Computed values

Crystal  Case  Functional  Remark  Result
amorphous InGaZnO4  Ga atom (with a share of the trapped electrons; neighbours O at 1.85, 1.86 and 1.93 Å; nearest metal Zn at 2.55 Å; 3.03 Å from the defect) at interstitial H (charge -1; as a hydroxyl; nearest metals Zn at 2.5 Å, Zn at 2.5 Å, Ga at 2.7 Å, In at 2.9 Å and Ga at 3.0 Å)  DFT (r2SCAN)  such values missed their lab check; a learned potential made the glass; it may ionize in a larger cell; metals trap two of the electrons, and in HSE06 such forms are almost never as stable as charge +1  ⁷¹Ga quadrupole coupling C_Q (eQV_zz/h) 13.6 MHz; asymmetry ηQ of the quadrupole coupling tensor 0.61
XeF2 adsorbed on hydroxylated monoclinic HfO2(-111), with 2.3 terminal OH and 2.3 bridging OH per nm²  coverage 0.76 per nm², intact  r2SCAN+rVV10  at best metastable, as a reacted form is lower in r2SCAN+rVV10  distortion energy of the surface on adsorption 0.13 eV; deformation energy of the adsorbate 0.07 eV; interaction energy between the deformed adsorbate and the deformed surface -1.25 eV; non-local van der Waals contribution to the adsorption energy -0.28 eV; adsorption-induced change in zero-point energy 0.02 eV; ω_max of the adsorbate (harmonic) 546 cm-1
α-quartz O2Si  native oxygen interstitial, net magnetization 1 μB (q = -1), 0 μB (q = -2), metastable geometry for q = -2  HISS  this method missed its lab check  charge-state transition level (-/2-) referenced to the VBM 5.37 eV; charge-state transition level (-/2-) under the CBM 3.61 eV
tetragonal GeO2  oxygen vacancy defect neighboring fluorine on the oxygen site, most stable geometry for each charge state  DFT (r2SCAN)  one charge would lose its carrier to a band; not checked against measurements  charge-state transition level (+/0) referenced to the VBM 2.75 eV; pressure coefficient of the (+1/0) transition level relative to the valence band maximum 34 meV/GPa; linear pressure coefficient of E_CBM − ε(+1/0) 17 meV/GPa
pristine ruthenium (0001) substrate  surface Ru atom (bonded to 9 Ru, and to Cl and W of the adsorbate; 0.1 Å above the adsorbate-free surface's top heavy atom; one of 2 alike) beside the adsorbed product of the step WCl5 → WCl4* + Cl*, adsorption density 0.99 nm⁻²  r2SCAN ΔSCF on r2SCAN+rVV10 geometries  its lab check passed, but had no case like this; the product may have lower forms  Ru 3d5/2 BE (vs. EF, one-point calibration to experiment) 279.69 eV; binding energy offset of the ruthenium 3d5/2 photoemission peak from the substrate's own peak -0.31 eV; initial-state contribution to the Ru 3d5/2 core-level shift relative to the substrate peak -0.27 eV; relaxation contribution to the Ru 3d5/2 chemical shift with respect to the substrate peak -0.04 eV
otherwise bare GaN(10-10)  reaction SiH3* + H* → SiH2* + H2(g) (elimination from an adsorbed fragment; the group's H leaves with the other site's H) at two bonded surface atoms (Ga-H and N-SiH3), surface cell area 1.32 nm²  r2SCAN+rVV10  not checked against measurements  ΔE‡ 2.16 eV; reverse barrier from the adsorbed products 0.05 eV; energetic span δE, max(Ej − Ei) with state j after state i, desorption included 2.38 eV